First-principles data

MACE-MPA-0 (machine-learned potential) gives NbMnSr₂O₆ in Fm-3m (initial symmetry I4/mmm) (remark: doubtful: the cell's symmetry or starting geometry may have kept it from a lower structure) a ΔE relative to Fm-3m of 0.00 meV/atom.

WC gives ZnFe₃ in I4/mmm (remark: doubtful: it includes the strain energy of another functional's geometry) a ΔE relative to Fm-3m of -17.87 meV/atom.

PBEsol gives RuLuBa₂O₆ in Fm-3m (initial symmetry P-1) (remark: not the ground state) a ΔE relative to Fm-3m of 0.02 meV/atom.

MACE-MPA-0 (machine-learned potential) gives GaCu₂Mn in F-43m a ΔE relative to Fm-3m of 21.20 meV/atom.